First-principles data

| Formula | Case | Functional | Remark | log₁₀ of the first-order rate constant for crossing the barrier from the start of the path, in s⁻¹, at 100 °C | log₁₀ of the first-order rate constant for crossing the barrier from the start of the path, in s⁻¹, at 200 °C | log₁₀ of the first-order rate constant for crossing the barrier from the start of the path, in s⁻¹, at 300 °C | log₁₀ of the first-order rate constant for crossing the barrier from the start of the path, in s⁻¹, at 400 °C |
|---|---|---|---|---|---|---|---|
| low-cristobalite SiO2(101) with 4.9 single silanol groups per square nanometre | reaction O-V(NMe2)3* → O-V(NMe2)(NMeCH2)* + HNMe2 (hydrogen transfer between ligands; following O-H* + V(NMe2)4 → O-V(NMe2)3* + HNMe2; the grafted V is bonded to one O of the surface), 1.63 nm² surface cell | transition-state theory on r2SCAN+rVV10 | not checked against measurements; the reference surface isn't in its lowest form | -8.2 | -3.8 | -0.9 | 1.1 |